Simulation summary

Compound & Space group & System & Theory & Remark & Result \\
\hline
non-crystalline HfO2 carrying 6.7 fluorine atoms per nm² of surface & - & Ga atom (bonded to 3 C, and to O of the surface) of intact adsorbed GaMe3, coverage 0.84 per nm² & HSE06 ΔSCF on r²SCAN+rVV10 geometries & not checked against measurements; one small patch, and a learned potential made the glass; the surface is metastable, as it has a lower form & Ga 2p3/2 binding energy shift relative to Ga bonded to 3 C in gas-phase trimethylgallium -0.75 eV \\
H/Al(111) at a coverage of 7.3 atoms/nm² & - & recoil ejection of AlH from the surface, kick along the outward normal to the group AlH as a whole, which has 2 Al-Al and 3 Al-H bonds to the surface and whose Al lies 1.58 Å below the highest atom, 0.83 nm² cell at 0 K & r²SCAN+rVV10 on r²SCAN geometries & the same calculation in r2SCAN missed its lab check on differences between elements' cohesive energies & energy cost of removing a neutral AlH group with both fragment and surface held rigid 4.88 eV \\
inward diffusion of N at the Mo(111) surface & - & the most weakly bound atom of an adsorbed layer of 9.7 N atoms/nm² (5 per cell), with the others left on the surface, from its most stable site up to 2.15 Å deep to that 2.15 to 4.3 Å deep & RPBE on rescaled rev-vdW-DF2 geometries & not checked against measurements; the layer reconstructs the surface, and other reconstructions may be lower; metastable, as a structure with one of the layer's atoms under the surface lies lower; a whole plane shifted sideways, so it may depend on the slab's size; a lower minimum on the outer side makes the barrier from there higher; the saddle leads to a state with another adatom moved & overall ΔE‡ (no ZPE correction) 1.04 eV \\
rutile titania & - & Zn incorporated on the Ti sublattice, charge -1, spin 1/2, about Cs symmetry, nucleus: O with 3 Ti at 1.91 to 2.04 Å, 2.77 Å from the atom with the most spin, mean of 2 alike & HSE06 & this charge is never the stable one & isotropic ¹⁷O hyperfine constant A_iso -3.08 MHz; anisotropic part b of the ¹⁷O hyperfine interaction (A∥ = a_iso + 2b) -3.25 MHz; ¹⁷O nuclear quadrupole coupling e²Qq/h 1.74 MHz; η_Q 0.75; Voronoi atomic spin population ρ 0.017 electrons; integrated p spin density inside the atomic PAW sphere 0.015 electrons \\
InAs (indium(III) arsenide) & - & Br incorporated on the As sublattice, charge +2, no free-carrier scattering, 1e20 defects/cm³ & PBEsol (partly with r²SCAN force constants) + T-matrix and Boltzmann transport & the same calculation in r2SCAN missed its lab check on dopants that give free carriers; the defect's scattering is probably a little low; the host's gap nearly or wholly closes in this functional & lattice thermal conductivity suppression (1 − κ_L/κ_L,0) at room temperature 43 %; Δ(1/κ) at room temperature 36 m K/kW \\
reaction NiCp2(g) + 20 N2O(g) → Ni(s) + 10 CO2(g) + 5 H2(g) + 20 N2(g) & - & - & ωB97M-V with measured sublimation enthalpies & this method missed its lab check & heat of reaction at 298 K (ΔH) -61.79 eV \\
perovskite SrTiO3/CaTiO3 (001) superlattice & - & 3 and 1 cation planes in turn, stress-free, space group Pmc21 & r²SCAN+rVV10 & not checked against measurements & O-projected weight of the valence band edge 0.98; Ti-projected weight of the conduction band edge 0.95 \\
baddeleyite (zirconium dioxide) & - & Ge incorporated on the Zr sublattice adjacent to C incorporated on the O sublattice, charge -2, at a 4-fold site of O, C1 symmetry, atom: the defect's C, with 1 Ge, 3 Zr and 2 O as neighbours & HSE06 at r²SCAN's lattice & - & Einstein wavenumber ν̃_E in the stiffest direction with the remaining atoms held fixed 769 cm-1 \\
2H-phase MoSe2 (P63/mmc) with 2.08% S-for-Se substitution (dopant concentration 6.7×10²⁰ cm⁻³) & - & bulk layered crystal, periodic array of neutral dopants, at the undoped r2SCAN+rVV10 lattice, no spin-orbit coupling & TASK on r²SCAN+rVV10 geometries & not checked against measurements & conduction band velocity normalized to the undoped band's at the level one electron per dopant would reach (corrected for the dopant array's band folding) 1; unfolded conduction-band spectral weight at the Fermi level expected for one electron per dopant 94 %; contribution of sulfur orbitals to the conduction band at the hypothetical Fermi surface for one electron per dopant 0.4 %; projected weight of the undoped conduction band on the atom to be replaced, at the level one electron per dopant would reach 0.5 % \\
C (carbon) & No. 227 & substitutional Zn impurity, charge +1, 3 unpaired electrons & r²SCAN + T-matrix & not checked against measurements; leaves out scattering by the defect's spin or reorientation & minimum resonant phonon-scattering frequency, sharp or broad, from the phase shifts δ(ω) 7.0 THz \\
transition state of the gas-phase protolysis Sc(Me-amd)Cp2 + HCl → Sc(Me-amd)CpCl + CpH & - & singlet path; Me-amd: N,N'-dimethylacetamidinate & ωB97X-D3(BJ) & - & absolute frequency of the imaginary mode 944 cm-1; sum of Hirshfeld charges on the atoms of the first reactant 0.10 e \\
VN (vanadium mononitride) & No. 187 & vacancy-assisted Au migration, on V's site, paired with a vacancy of V & RPBE on r²SCAN geometries & not checked against measurements; a structure wasn't relaxed in its final electronic state & vacancy–solute binding energy, positive for attraction 0.79 eV \\